rev-vdW-DF2 run on RuO4 adsorbed on Ru/Si-terminated CsCl-type RuSi(110) precovered with 7.2 CH3 per nm², 0.97 nm² cell (remark: this method missed its lab check on clean surfaces; the surface itself rearranges; an adsorbed state may be short-lived) finished: chemisorption or physisorption energy (negative if bound) = -4.04 eV, E_ads − E_ads(clean surface), positive if weaker = 0.71 eV